Calculated properties

| compound | symmetry | system | method | distance between Sn and its nearest neighbor Se in the 0 charge state [Å] | Sn dopant offset from the lattice site at q = 0 [Å] |
|---|---|---|---|---|---|
| MgZnSe2 | P-4m2, #115 | Sn-on-Mg substitution, an ordered alloy | r²SCAN+rVV10 | 2.84 | 0.02 |